Calculated properties

Compound	System	Method	Remark	Reaction energy for filling the oxygen vacancy with ½F2 (charge state 0 → +1, Fermi level at the CBM, negative if favorable) [eV]	Reaction energy for filling the oxygen vacancy with ½F2 (charge state +2 → +1, Fermi level at the CBM, negative if favorable) [eV]
fluorine-on-oxygen substitutional defect in InGaZnO4 (amorphous)	at an O site originally bonded to Ga at 1.82 Å, Zn at 2.01 Å, In at 2.11 Å	HSE06 (relaxed in HSE06)	a learned potential made the glass; not checked against measurements; one site in one model	-4.01	-4.53